Compound	Space group	System	Theory	Result
scandium rhenium oxide ScRe2O6	P21/c	-	r2SCAN+rVV10	energy of formation -2.33 eV per atom
Li2PbGeS4	I-42m	-	r2SCAN+rVV10	volume 20.6 Å³ per atom
Sr3Ga3Ge2SbO14	P321	-	DFT-r2SCAN	bulk modulus 107 GPa
V-Au compound VAu7	Fm-3m	(110) surface plane	r2SCAN+rVV10	work function 4.94 eV
Ca-Ni-Zn-Al compound CaNi3ZnAl	P2/m	-	DFT-r2SCAN	bulk modulus 113 GPa
Ti8CN3(20-1) slab	C2/m	-	DFT-r2SCAN	adsorption energy of whole NH3 in r2SCAN -0.93 eV
BiInTe	Pnma	-	HSE06 with spin-orbit coupling	band gap by HSE06 with spin-orbit coupling 0.34 eV; inversion energy by HSE06 (negative if inverted) 0.39 eV
Al3BN4	Cm	-	DFT-r2SCAN	theoretical least direct gap 4.51 eV
yttrium hafnium arsenide YHfAs2	R-3m	(10-14) surface plane	DFT-r2SCAN	work function 3.44 eV
BiGaTeO6(10-10) slab	P-31c	-	r2SCAN+rVV10	surface energy 1.10 J/m²
strontium zinc germanide SrZnGe	P63/mmc	-	DFT-r2SCAN	theoretical band gap 0.00 eV
Pa-Tc-Sn compound PaTc2Sn	Fm-3m	-	DFT-r2SCAN	density 12.20 g/cm³; energy above competing phases 84 meV/atom; cohesive energy 5.78 eV/atom; states at Fermi level 0.71 per eV per atom